Simulation summary

formula  space group  case  functional  remark  defect formation energy [eV]
Al3 N2 P1  Cm, No. 8  neutral vacant nitrogen site (Va_N) (site 4 of 4), relative to the pure elements, supercell of 36 atoms  LDA  doubtful: it includes the strain energy of another functional's geometry  4.44
PdPS (palladium phosphide sulfide)  P213, No. 198  neutral palladium-on-sulfur antisite (Pd_S), relative to the pure elements, supercell of 24 atoms  SevenNet-l3i5 (machine-learned potential)  -  1.19
In7 N1 P6  Imm2, No. 44  neutral vacant phosphorus site (Va_P) (site 3 of 3), relative to the pure elements, supercell of 28 atoms  PBEsol  -  2.02
Al1 La1 Ni1 Pt1  R3m, No. 160  neutral native nickel interstitial (Ni_i), relative to the pure elements, supercell of 32 atoms  r2SCAN  -  0.74
Mg2 N1 Sn1 Y1  P4/mmm, No. 123  neutral carbon interstitial defect (C_i), relative to the pure elements, supercell of 30 atoms  LDA  doubtful: it includes the strain energy of another functional's geometry  2.69
Y2Pd3AgAl4  P-4m2  neutral Pd vacancy (4-fold site), 30-atom cell, from the pure elements  SevenNet-l3i5 (machine-learned potential)  -  2.17
Cl4 Hg2 K2 O3 S1  P21/m, No. 11  neutral vacant oxygen site (Va_O) (2-fold site), relative to the pure elements, supercell of 24 atoms  HSE06  -  2.56
Bi2 Li4 Sr1  R-3m, No. 166  neutral vacant bismuth site (Va_Bi), relative to the pure elements, supercell of 49 atoms  r2SCAN  doubtful  3.68
Mg3Pd2Ag3  P-62m  neutral Mg vacancy, 24-atom cell, from the pure elements  r2SCAN+rVV10  -  2.01
Ca4Au5In  P4/mmm  neutral In vacancy, 40-atom cell, from the pure elements  HSE06  doubtful: it includes the strain energy of another functional's geometry  0.58
C3 Ge3 Si4 Sn2  P1, No. 1  neutral vacant silicon site (Va_Si) (site 4 of 4), relative to the pure elements, supercell of 24 atoms  r2SCAN+SOC  doubtful: it includes the strain energy of another functional's geometry  -0.18
La1 Si1 Zn1  I41md, No. 109  neutral vacant silicon site (Va_Si), relative to the pure elements, supercell of 30 atoms  WC  doubtful: it includes the strain energy of another functional's geometry  2.55